Calculated properties

PET-OMAD-S (machine-learned potential) predicts that the neutral Bi_Cu defect in Pd9Cu2Bi (P4/mmm) (relative to the pure elements, supercell of 24 atoms) has a ΔE_f of -0.80 eV.
HSE06 gives the Cl_S defect (next to 2 Nb and 1 W) in a sheet of NbWS2Te2 (1/12 substitution) (remark: doubtful: the cells may differ in a second way, such as a distortion that only some of them made, so their differences needn't come from the stated change) a near-Fermi-level density of states (DOS, window half-width ≈ 0.4 eV) of 0.264 states/eV per atom.